1. Heusler Pd2MnSb (Fm-3m): DFT-r2SCAN mean Bader charge (Pd) -0.56 e, mean Bader charge (Mn) 0.92 e, mean Bader charge (Sb) 0.21 e
2. orthorhombic K2Na3TlO4 (Pnnm): DFT-r2SCAN mean Bader charge (K) 0.81 e, mean Bader charge (Na) 0.84 e, mean Bader charge (Tl) 1.23 e, mean Bader charge (O) -1.35 e
3. orthorhombic Ba4PtTi2O10 (Cmce): DFT-r2SCAN mean Bader charge (Ba) 1.60 e, mean Bader charge (Pt) 1.44 e, mean Bader charge (Ti) 2.26 e, mean Bader charge (O) -1.24 e
4. tetragonal Y3Sc2Mg (P4/mmm): DFT-r2SCAN mean Bader charge (Y) 0.68 e, mean Bader charge (Sc) -0.63 e, mean Bader charge (Mg) -0.78 e
5. tetragonal La4PdAg (P4/mcc): DFT-r2SCAN mean Bader charge (La) 0.70 e, mean Bader charge (Pd) -1.54 e, mean Bader charge (Ag) -1.27 e
6. MgRhAl11 (C2/m): DFT-r2SCAN mean Bader charge (Mg) 1.55 e, mean Bader charge (Rh) -4.01 e, mean Bader charge (Al) 0.22 e
7. monoclinic K2FeF5·H2O (C2/c): r2SCAN+U mean Bader charge (K) 0.90 e, mean Bader charge (Fe) 2.12 e, mean Bader charge (O) -1.31 e, mean Bader charge (H) 0.67 e, mean Bader charge (F) -0.79 e
8. orthorhombic Lu2TiO5 (Pnma): DFT-r2SCAN mean Bader charge (Lu) 2.23 e, mean Bader charge (Ti) 2.28 e, mean Bader charge (O) -1.35 e
9. Ag3Ru(NH3)6(CN)6·2H2O (P-1): r2SCAN+rVV10 mean Bader charge (Ag) 0.48 e, mean Bader charge (Ru) 1.41 e, mean Bader charge (C) 0.81 e, mean Bader charge (O) -1.22 e, mean Bader charge (N) -1.31 e, mean Bader charge (H) 0.47 e
10. ZnNiMnF6 (P-31c): r2SCAN+U mean Bader charge (Zn) 1.51 e, mean Bader charge (Ni) 1.49 e, mean Bader charge (Mn) 1.69 e, mean Bader charge (F) -0.78 e
11. TaV5Ir2 (P-4m2): DFT-r2SCAN mean Bader charge (Ta) 0.74 e, mean Bader charge (V) 0.81 e, mean Bader charge (Ir) -2.40 e
12. tetragonal SrAgSF (P4/nmm): DFT-r2SCAN mean Bader charge (Ag) 0.30 e, mean Bader charge (Sr) 1.64 e, mean Bader charge (S) -1.08 e, mean Bader charge (F) -0.86 e
13. monoclinic InCrF6 (C2/m): r2SCAN+U+rVV10 mean Bader charge (In) 2.23 e, mean Bader charge (Cr) 2.08 e, mean Bader charge (F) -0.72 e
14. triclinic Mg5Al(OH)13·4H2O (P1): r2SCAN+rVV10 mean Bader charge (Mg) 1.76 e, mean Bader charge (Al) 2.59 e, mean Bader charge (O) -1.41 e, mean Bader charge (H) 0.60 e
15. hexagonal La5MgSn3 (P63/mcm): DFT-r2SCAN mean Bader charge (La) 1.09 e, mean Bader charge (Mg) 0.03 e, mean Bader charge (Sn) -1.83 e
16. orthorhombic LiCeSn2 (Cmcm): DFT-r2SCAN mean Bader charge (Li) 0.83 e, mean Bader charge (Ce) 1.41 e, mean Bader charge (Sn) -1.12 e
17. half-Heusler MgPdSb: DFT-r2SCAN mean Bader charge (Mg) 1.61 e, mean Bader charge (Pd) -1.26 e, mean Bader charge (Sb) -0.35 e
18. monoclinic Na2UTiN4 (P2/m): DFT-r2SCAN mean Bader charge (Na) 0.84 e, mean Bader charge (U) 2.47 e, mean Bader charge (Ti) 2.07 e, mean Bader charge (N) -1.56 e
19. tetragonal YAcO2S (P4mm): DFT-r2SCAN mean Bader charge (Y) 2.16 e, mean Bader charge (Ac) 2.20 e, mean Bader charge (O) -1.45 e, mean Bader charge (S) -1.46 e
20. M'-YTaO4 (P2/c): DFT-r2SCAN mean Bader charge (Y) 2.30 e, mean Bader charge (Ta) 2.98 e, mean Bader charge (O) -1.32 e
21. triclinic C18H20Cu2I2N2O4S2 (P-1): r2SCAN+rVV10 mean Bader charge (I) -0.44 e
22. CaMg4Cu (Pmma): DFT-r2SCAN mean Bader charge (Ca) 1.28 e, mean Bader charge (Mg) 0.67 e, mean Bader charge (Cu) -3.95 e
23. monoclinic KVS3 (P21/m): r2SCAN+rVV10 mean Bader charge (K) 0.84 e, mean Bader charge (V) 1.63 e, mean Bader charge (S) -0.82 e
24. monoclinic Sc2AuSi2 (C2/m): DFT-r2SCAN mean Bader charge (Sc) 1.52 e, mean Bader charge (Au) -1.49 e, mean Bader charge (Si) -0.78 e
25. rhombohedral RbLi2Au2Sb2 (R-3m): r2SCAN+rVV10 mean Bader charge (Rb) 0.76 e, mean Bader charge (Li) 0.87 e, mean Bader charge (Au) -0.87 e, mean Bader charge (Sb) -0.38 e
26. orthorhombic Ag5VO4F2 (Amm2): DFT-r2SCAN mean Bader charge (Ag) 0.71 e, mean Bader charge (V) 2.23 e, mean Bader charge (O) -1.06 e, mean Bader charge (F) -0.75 e
27. cubic CaLaZn2 (Fm-3m): DFT-r2SCAN mean Bader charge (Ca) 1.31 e, mean Bader charge (La) 1.15 e, mean Bader charge (Zn) -1.23 e
28. tetragonal RuRh4Pd (P4/mmm): DFT-r2SCAN mean Bader charge (Ru) 0.17 e, mean Bader charge (Rh) -0.03 e, mean Bader charge (Pd) -0.06 e
29. V3MoMn2 (P4/mmm): DFT-r2SCAN mean Bader charge (V) 0.60 e, mean Bader charge (Mo) -0.74 e, mean Bader charge (Mn) -0.53 e
30. tetragonal Ni5Ir4Ga4 (I4/m): DFT-r2SCAN mean Bader charge (Ni) -0.04 e, mean Bader charge (Ir) -0.58 e, mean Bader charge (Ga) 0.63 e
31. monoclinic La6GeAs2Te3 (C2/m): r2SCAN+rVV10 mean Bader charge (La) 1.59 e, mean Bader charge (Ge) -1.91 e, mean Bader charge (As) -1.78 e, mean Bader charge (Te) -1.34 e
32. orthorhombic CsTmCoS3 (Cmcm): r2SCAN+rVV10 mean Bader charge (Cs) 0.82 e, mean Bader charge (Tm) 1.95 e, mean Bader charge (Co) 0.83 e, mean Bader charge (S) -1.20 e